MoCl5_ads + SiH3_ads → MoCl4_ads + SiH3Cl_ads over Mo(110) by r2SCAN+rVV10//rev-vdW-DF2 (remark: the same calculation in rev-vdW-DF2 missed its lab check; only an estimate, as no saddle converged; further bonds break past the saddle) => Ea relative to separately adsorbed reactants 0.72 eV
Pd5Al3 in Pbam, r2SCAN structure, axes c < a < b by HSE06 + Boltzmann transport with a constant mean free path (remark: the same calculation in r2SCAN missed its lab check; a component's sign depends on the scattering that is assumed) => ordinary low-field Hall coefficient RH for B ∥ a at 295 K (negative for electrons) -2.57 ×10⁻¹⁰ m³/C, ordinary low-field Hall coefficient RH for B ∥ b at 295 K (negative for electrons) -4.96 ×10⁻¹⁰ m³/C, normal Hall coefficient at 295 K in a weak magnetic field parallel to c (negative for n-type conduction) -4.38 ×10⁻¹⁰ m³/C, orientationally averaged weak-field ordinary Hall coefficient at 295 K -3.97 ×10⁻¹⁰ m³/C
Σ39 (752)[-111] symmetric tilt grain boundary in CsCl-type NiAl by DFT (PBEsol) (remark: not checked against measurements) => EGB 1.145 J m-2
CH2CHCH adsorbed on Al/Ir-terminated IrAl(110) by rev-vdW-DF2 => shortest C–Ir bond length between adsorbate and surface 2.08 Å, shortest C–Al bond length between adsorbate and surface 2.32 Å, longest intra-adsorbate C-H bond length 1.11 Å, maximum C–C bond distance in the adsorbate 1.48 Å